{"formula": "KNiAu3C6N6", "sg": "P312", "case": "neutral H interstitial, 34-atom cell", "xc": "r²SCAN", "remark": "doubtful: the moment doesn't fit the electron count, so bands are partly filled on this k-mesh", "total spin moment ms of the cell [μB]": 3.108, "maximum local spin moment [μB]": 1.696}
{"formula": "Sn2RbCsO3", "sg": "R-3m", "case": "N at the O position (N_{O}), 1 in 12", "xc": "r²SCAN", "total spin moment ms of the cell [μB]": 0.926, "maximum local spin moment [μB]": 0.399}
{"formula": "SnHfS2Se2", "sg": "C2/m", "case": "In at the Sn position (In_{Sn}) (next to 4 S and 2 Se), 1 in 4", "xc": "r²SCAN+rVV10", "remark": "doubtful: the moment doesn't fit the electron count, so bands are partly filled on this k-mesh", "total spin moment ms of the cell [μB]": 0.779, "maximum local spin moment [μB]": 0.154}
{"formula": "AlWO4", "sg": "Cmmm", "case": "Re at the W position (Re_{W}), 1 in 4", "xc": "AM05", "total spin moment ms of the cell [μB]": 1.026}
{"formula": "CaSr2NAs", "sg": "Imma", "case": "S at the As position (S_{As}), 1 in 6", "xc": "HSE", "remark": "doubtful", "total spin moment ms of the cell [μB]": 0.500, "maximum local spin moment [μB]": 0.011}
{"formula": "Ga3InTe3S", "sg": "P3m1", "case": "neutral vacancy on the Ga sublattice (V_{Ga}) (site 2 of 3), 32-atom cell", "xc": "r²SCAN+D3(BJ)", "remark": "doubtful", "total spin moment ms of the cell [μB]": 0.333, "maximum local spin moment [μB]": 0.035}
{"formula": "Y2MgO4", "sg": "Imma", "case": "Hf at the Y position (Hf_{Y}) (6-fold site), 1 in 8", "xc": "BLYP", "remark": "doubtful", "total spin moment ms of the cell [μB]": 0.222, "maximum local spin moment [μB]": 0.060}
{"formula": "BiYLi2Te4", "sg": "P2/m", "case": "Ti at the Bi position (Ti_{Bi}), 1 in 4", "xc": "mTASK", "total spin moment ms of the cell [μB]": 1, "maximum local spin moment [μB]": 1.100}
{"formula": "tetragonal SrTiO3", "sg": "I4/mcm", "case": "Ir substituting for Ti, 1 in 8", "xc": "r²SCAN+D3(BJ)-ATM", "total spin moment ms of the cell [μB]": 1, "maximum local spin moment [μB]": 0.506}
{"formula": "BGO (Bi4Ge3O12)", "case": "Mg at the Ge position (Mg_{Ge}), 1 in 6", "xc": "HLE17", "total spin moment ms of the cell [μB]": 1.998, "maximum local spin moment [μB]": 0.157}
{"formula": "orthorhombic BaSi2", "sg": "Pnma", "case": "vanadium at the Si position (site 2 of 3), 1 in 16", "xc": "EV93", "total spin moment ms of the cell [μB]": 3, "maximum local spin moment [μB]": 2.259}
{"formula": "wurtz-kesterite ZnAg2SiS4", "case": "Cu at the Zn position (Cu_{Zn}), 1 in 4", "xc": "rMS-RPBEl", "total spin moment ms of the cell [μB]": 0.996, "maximum local spin moment [μB]": 0.284}
{"formula": "berndtite (SnS2)", "sg": "P-3m1", "case": "Mn at the Sn position (Mn_{Sn}), 1 in 9", "xc": "rVV10", "total spin moment ms of the cell [μB]": 3, "maximum local spin moment [μB]": 2.881}
{"formula": "Al8P7As", "sg": "Amm2", "case": "Hg at the Al position (Hg_{Al}) (site 6 of 6), 1 in 16", "xc": "r²SCAN", "remark": "doubtful", "total spin moment ms of the cell [μB]": 0.333, "maximum local spin moment [μB]": 0.053}
{"formula": "Ta2Ca2O7", "sg": "Fd-3m", "case": "C at the O position (C_{O}) (next to 4 Ca), 1 in 28", "xc": "r²SCAN+rVV10", "total spin moment ms of the cell [μB]": 2, "maximum local spin moment [μB]": 1.324}
{"formula": "Sr2Mn2OSe2F2", "sg": "I4/mmm", "case": "Cl substituting for Se, 1 in 8", "xc": "HSE", "remark": "doubtful", "total spin moment ms of the cell [μB]": 0.000, "maximum local spin moment [μB]": 4.459}
{"formula": "Ba4N2HI", "sg": "R-3m", "case": "Se at the I position (Se_{I}), 1 in 4", "xc": "GGA-PBEsol", "remark": "doubtful: the moment doesn't fit the electron count, so bands are partly filled on this k-mesh", "total spin moment ms of the cell [μB]": 0.716, "maximum local spin moment [μB]": 0.147}
{"formula": "ZnMnSiO5", "sg": "P-1", "case": "neutral Mn-on-Zn antisite, 32-atom cell", "xc": "PBEsol+U", "remark": "not the ground state", "total spin moment ms of the cell [μB]": 17, "maximum local spin moment [μB]": 4.581}
{"formula": "AuSbS2", "sg": "P-1", "case": "neutral Sb vacancy, 32-atom cell", "xc": "r²SCAN+D3(BJ)", "total spin moment ms of the cell [μB]": 1, "maximum local spin moment [μB]": 0.231}
{"formula": "CuCaF5", "sg": "C2/c", "case": "Na at the Ca position (Na_{Ca}), 1 in 4", "xc": "r²SCAN+D3(BJ)-ATM", "remark": "not the ground state", "total spin moment ms of the cell [μB]": 7, "maximum local spin moment [μB]": 1.125}
{"formula": "Na2Li2SrP2", "sg": "R-3m", "case": "Ni substituting for Li, 1 in 14", "xc": "PBEsol+SOC", "total spin moment ms of the cell [μB]": 0.997, "maximum local spin moment [μB]": 0.560, "largest orbital moment magnitude on any atom [μB]": 0.333}
{"formula": "AlIn3P2Sb2", "sg": "Fmm2", "case": "neutral vacancy on the Sb sublattice (V_{Sb}), 32-atom cell", "xc": "r²SCAN", "total spin moment ms of the cell [μB]": 1, "maximum local spin moment [μB]": 0.165}
{"formula": "TeP2O6F2", "sg": "P-3", "case": "neutral F vacancy, 33-atom cell", "xc": "rev-vdW-DF2", "total spin moment ms of the cell [μB]": 1, "maximum local spin moment [μB]": 0.237}
{"formula": "CrCsTe2", "sg": "R3m", "case": "neutral vacancy on the Te sublattice (V_{Te}) (site 1 of 2), 28-atom cell", "xc": "GGA-PBEsol", "total spin moment ms of the cell [μB]": 23, "maximum local spin moment [μB]": 3.465}
{"formula": "Al2O3", "sg": "Pm", "case": "Cl substituting for O (site 8 of 9), 1 in 18", "xc": "LDA", "total spin moment ms of the cell [μB]": 0.927, "maximum local spin moment [μB]": 0.089}
{"formula": "CuMoO4-III", "sg": "P-1", "case": "F substituting for O (next to 1 Cu and 1 Mo), 1 in 16", "xc": "r²SCAN", "remark": "not the ground state", "total spin moment ms of the cell [μB]": 3, "maximum local spin moment [μB]": 0.612}
{"formula": "Al5P4Sb", "sg": "I-4", "case": "Sn at the P position (Sn_{P}), 1 in 16", "xc": "r²SCAN", "total spin moment ms of the cell [μB]": 1, "maximum local spin moment [μB]": 0.154}
{"formula": "VZnF5", "sg": "C2/c", "case": "O at the F position (O_{F}) (site 1 of 3), 10% O", "xc": "MS0", "total spin moment ms of the cell [μB]": 3, "maximum local spin moment [μB]": 1.819}
{"formula": "Na3Sr3La3O2F16", "sg": "P1", "case": "far pair", "xc": "GGA-PBEsol", "total spin moment ms of the cell [μB]": 2, "maximum local spin moment [μB]": 0.870}
{"formula": "Co2FeSi", "sg": "Fm-3m", "case": "Sb substituting for Co, 1 in 16", "xc": "GGA-PBEsol", "remark": "doubtful", "total spin moment ms of the cell [μB]": 39.14}
{"formula": "Co5Ir2Ru3", "sg": "P3m1", "case": "Fe at the Co position (Fe_{Co}) (site 1 of 5), 6.67% Fe", "xc": "GGA-PBEsol", "remark": "doubtful", "total spin moment ms of the cell [μB]": 25.16}
{"formula": "IrCa4O6", "sg": "R-3c", "case": "Ba at the Ca position (Ba_{Ca}) (6-fold site), 1 in 16", "xc": "GGA-PBEsol", "total spin moment ms of the cell [μB]": 4, "maximum local spin moment [μB]": 0.439}